Compound	Symmetry	Case	Theory	Nearest-neighbour H–Al distance, charge state +2 [angstrom]	Magnitude of the H displacement from its lattice site for defect charge +2 [angstrom]	Nearest-neighbour H–Al distance, charge state 0 [angstrom]	Magnitude of the H displacement from its lattice site for defect charge 0 [angstrom]	Nearest-neighbour H–Al distance, charge state -1 [angstrom]	Magnitude of the H displacement from its lattice site for defect charge -1 [angstrom]
B3 AlAs	-	H dopant on an As site (H(As))	r²SCAN	1.94	0.94	1.68	1.38	1.77	1.32
wurtzite AlN	P63mc, hexagonal	H dopant on a N site (H(N))	HSE	2.03	0.14	1.64	1.76	1.71	1.39